(10-10)-oriented wurtzite InAs surface, thickness t = 3.7 Å by r2SCAN meta-GGA → mean nearest-neighbour distance 2.599 Å, z_max − z_min of the slab's atomic positions 1.978 Å, smallest interatomic separation 2.599 Å
Pt2Ni3 [C2/m] by PET-OMat-S (machine-learned potential) → ΔEf -0.08 eV atom⁻¹